First-principles data

Task: estimate the PBEsol result for MgCd2ZnTe4 (space group R3m) (-0.75% biaxial strain in the (0001) plane).
Answer: electron effective mass m* 0.09 m_0

Q: What does r2SCAN give for Al1 In1 La2 O6 (space group R-3, #148)?
A: The electron effective mass m* is 0.94 m_0.

Q: What does r2SCAN+rVV10 give for Mo3WO12 (space group Cm) (+3% biaxial strain in the (001) plane) (remark: doubtful)?
A: The electron effective mass m* is 1.39 m_0.

Q: What does rVV10 give for C₆H₁₈SSi₂ (space group C2/c, #15) (under 6 GPa pressure)?
A: The electron effective mass m* is 0.67 m_0.

Task: estimate the HSE06 result for LiGe2P3 (space group Cc).
Answer: electron effective mass m* 0.24 m_0

Q: What does mBJ give for γ-germanium nitride (biaxial ε_∥ = -1.6%, (110) plane)?
A: The electron effective mass m* is 0.36 m_0.

Q: What does N12 give for La1 Na1 O6 Zr2 (space group Pmn2₁, #31)?
A: The electron effective mass m* is 1.34 m_0.

Task: estimate the rev-vdW-DF2 result for tellurite (tellurium dioxide) (+1.6% uniaxial deformation along [001], cell otherwise fixed).
Answer: electron effective mass m* 0.51 m_0

Task: estimate the r2SCAN+D4 result for I2 O1 S1 (space group P2₁/m, #11) (lattice fixed to that of SOBr₂).
Answer: electron effective mass m* 1.22 m_0

Task: estimate the PBEsol result for Cu1 O1 S1 Sc1 (space group R-3m, #166).
Answer: electron effective mass m* 1.32 m_0

Task: estimate the r2SCAN result for Be2 S7 Zn5 (space group R3m, #160).
Answer: electron effective mass m* 0.27 m_0

Task: estimate the r2SCAN+D4 result for Al2 C6 Cl10 N2 S4 (space group P-1, #2) (+2% strain applied along the [001] axis) (remark: doubtful).
Answer: electron effective mass m* 2.29 m_0